First-principles data

[LDA] CaSn2Bi2 [Cmcm, orthorhombic] (remark: doubtful: it includes the strain energy of another functional's geometry): E_form = -0.3 eV per atom
[r²SCAN] palladium (Pd), substitutional silver (Ag_Pd), 1-in-27 replacement: DOS near E_F (about ±0.4 eV) = 1.679 states/eV per atom
[GGA-PBEsol] RhCo3Pt, thin film exposing the (11-20) face, ≈8 Å thick, Rh → Ir substitution at the outermost Rh sites: DOS near E_F (about ±0.2 eV) = 1.280 states/eV per atom, spin polarization P close to the Fermi level = -30.66 %, max. atomic spin moment m_s = 1.976 Bohr magnetons
[r²SCAN] KPbBi [P6_3mc, hexagonal]: calculated lowest direct bandgap = 0.511 eV
[LDA] Ba2SiO2S2 [P21/m]: m_e* = 0.80 m₀
[GGA-PBEsol] barium metavanadate (BaV2O6) [C2/m, monoclinic], neutral oxygen monovacancy (v_O) (site 2 of 3), supercell of 27 atoms: mean radial displacement of the defect's first coordination shell (positive outward) = 0.127 Å, largest atomic shift in the host crystal = 0.275 Å
[LDA] ordered Sn0.1875Ge0.1875Si0.625 [Cm, monoclinic], substitutional gallium impurity at the germanium site (Ga_Ge) (site 1 of 3), 1-in-6 replacement (remark: doubtful: it includes the strain energy of another functional's geometry): energy of substitution = 0.2 eV
[GGA-PBEsol] MgPbSSe(11-20) slab [P-6m2, hexagonal], film thickness 9.9 Å: CBM depth below vacuum = 4.1 eV
[GGA-PBEsol] Mg2Cd2S3Se [Cm], (010) surface, 4.1 Å film: ionisation energy = 6.3 eV
[GGA-PBEsol] Ta4Al5 [I4/mmm, tetragonal]: lowest optical phonon frequency at Γ (imaginary shown as negative) = 115.1 1/cm
[HSE] InGa2Al5As8 [Cm, monoclinic], substitutional zinc impurity at the aluminum site (Zn_Al) (site 1 of 5), 1-in-10 replacement: calculated largest energy gap near the Fermi level = 1.677 eV, calculated highest occupied to lowest unoccupied eigenvalue gap = 0.000 eV
[WC] ZnPb3Si2 [Pn-3m, cubic]: mean atomic volume = 26 Å3/atom